Simulation summary

ordered AlSb0.125As0.875 [F-43m], Ag substituting for Al (Ag_Al), an ordered alloy, on the 16e site with 4 As neighbours at a mean 2.48 Å by DD-RSH-CAM (remark: may be too deep) -> zero phonon line (electron capture at charge -1) 0.80 eV, relaxation energy (electron capture at charge -1) 0.12 eV, mean phonon energy (electron capture at charge -1) 36 meV, lower bound on the Huang Rhys factor (electron capture at charge -1) 3.2, classical barrier to nonradiative capture (electron capture at charge -1) 1.00 eV, emission peak if radiative (electron capture at charge -1) 0.69 eV
ordered Ga0.5Al0.5Sb [P-4m2], P substituting for Al (P_Al), an ordered alloy by HSE06 -> zero phonon line (hole capture at charge 0) 0.70 eV, relaxation energy (hole capture at charge 0) 0.09 eV, emission peak if radiative (hole capture at charge 0) 0.61 eV, emission width at 300 K (hole capture at charge 0) 0.16 eV
rhombohedral BaTiO3, Ta in an interstitial position (Ta_i) by HSE06 (remark: a lower state may be missing; an unsure finite-size correction; the guest may have taken a host atom's site; this method missed its lab check on levels) -> zero phonon line (electron capture at charge +5) 2.53 eV, relaxation energy (electron capture at charge +5) 1.56 eV, mean phonon energy (electron capture at charge +5) 46 meV, classical barrier to nonradiative capture (electron capture at charge +5) 0.15 eV, emission peak if radiative (electron capture at charge +5) 0.97 eV, emission width at 300 K (electron capture at charge +5) 0.75 eV
Bi3SbTe6 [R-3m], Cr in an interstitial position (Cr_i), an ordered alloy by HSE06 (remark: a lower state may be missing; this method missed its lab check on levels) -> zero phonon line (electron capture at charge +2) 0.38 eV, relaxation energy (electron capture at charge +2) 0.09 eV, emission peak if radiative (electron capture at charge +2) 0.29 eV, emission width at 300 K (electron capture at charge +2) 0.16 eV
zinc-blende ZnS [F-43m], Co on Zn's site by r2SCAN with HSE06 band edges (remark: this method missed its lab check on levels) -> zero phonon line (hole capture at charge -1) 2.74 eV, relaxation energy (hole capture at charge -1) 0.28 eV, mean phonon energy (hole capture at charge -1) 26 meV, lower bound on the Huang Rhys factor (hole capture at charge -1) 10.7, classical barrier to nonradiative capture (hole capture at charge -1) 5.42 eV, emission width at 300 K (hole capture at charge -1) 0.29 eV
luzonite Ga0.75Al0.25As, Na substituting for Ga (Na_Ga), an ordered alloy by r2SCAN with HSE06 band edges -> zero phonon line (electron capture at charge -1) 1.01 eV, relaxation energy (electron capture at charge -1) 0.21 eV, mean phonon energy (electron capture at charge -1) 21 meV, lower bound on the Huang Rhys factor (electron capture at charge -1) 9.8, classical barrier to nonradiative capture (electron capture at charge -1) 0.78 eV, emission width at 300 K (electron capture at charge -1) 0.25 eV
wurtzite BeO [P63mc], interstitial K by DD-RSH-CAM (remark: a lower state may be missing; the carriers may be the host's own; the guest may have taken a host atom's site; this method missed its lab check on levels) -> zero phonon line (hole capture at charge 0) 8.36 eV, relaxation energy (hole capture at charge 0) 2.31 eV, mean phonon energy (hole capture at charge 0) 103 meV, lower bound on the Huang Rhys factor (hole capture at charge 0) 22.4, classical barrier to nonradiative capture (hole capture at charge 0) 3.97 eV, emission peak if radiative (hole capture at charge 0) 6.05 eV
hafnon (HfSiO4), Pd in an interstitial position (Pd_i) by DD-RSH-CAM (remark: a lower state may be missing; this method missed its lab check on levels) -> zero phonon line (hole capture at charge 0) 4.89 eV, relaxation energy (hole capture at charge 0) 1.33 eV, mean phonon energy (hole capture at charge 0) 72 meV, lower bound on the Huang Rhys factor (hole capture at charge 0) 18.6, classical barrier to nonradiative capture (hole capture at charge 0) 2.39 eV, emission peak if radiative (hole capture at charge 0) 3.56 eV
ordered Ga0.75Al0.25P [P-43m], Ru substituting for Al (Ru_Al), an ordered alloy by DD-RSH-CAM -> zero phonon line (electron capture at charge +1) 1.29 eV, relaxation energy (electron capture at charge +1) 0.23 eV, mean phonon energy (electron capture at charge +1) 32 meV, lower bound on the Huang Rhys factor (electron capture at charge +1) 7.3, classical barrier to nonradiative capture (electron capture at charge +1) 1.18 eV, emission peak if radiative (electron capture at charge +1) 1.05 eV
cubic Sc2O3 [Ia-3], Ni on Sc's site, on the 8a site with 6 O neighbours at a mean 2.12 Å by HSE06 (remark: this method missed its lab check on levels) -> zero phonon line (electron capture at charge 0) 4.21 eV, relaxation energy (electron capture at charge 0) 1.35 eV, mean phonon energy (electron capture at charge 0) 69 meV, lower bound on the Huang Rhys factor (electron capture at charge 0) 19.5, classical barrier to nonradiative capture (electron capture at charge 0) 1.52 eV, emission peak if radiative (electron capture at charge 0) 2.86 eV
ordered AlSb0.5As0.5 [P-4m2], Ru substituting for Al (Ru_Al), an ordered alloy by DD-RSH-CAM -> zero phonon line (hole capture at charge -1) 1.06 eV, relaxation energy (hole capture at charge -1) 0.24 eV, mean phonon energy (hole capture at charge -1) 24 meV, lower bound on the Huang Rhys factor (hole capture at charge -1) 9.8, classical barrier to nonradiative capture (hole capture at charge -1) 0.71 eV, emission peak if radiative (hole capture at charge -1) 0.82 eV
normal spinel MgAl2O4, Ta in an interstitial position (Ta_i) by HSE06 (remark: a lower state may be missing; this method missed its lab check on levels) -> zero phonon line (hole capture at charge +3) 3.59 eV, relaxation energy (hole capture at charge +3) 1.31 eV, mean phonon energy (hole capture at charge +3) 92 meV, lower bound on the Huang Rhys factor (hole capture at charge +3) 14.2, classical barrier to nonradiative capture (hole capture at charge +3) 0.99 eV, emission peak if radiative (hole capture at charge +3) 2.28 eV